When the neutral point defect Vac_Sb (4-fold site) in CaNiSb2 (P4/nmm, No. 129) (32-site supercell, all Δμ = 0 relative to the elemental phases) is calculated with MACE-MPA-0 (machine-learned potential), the E_form is 2.04 eV.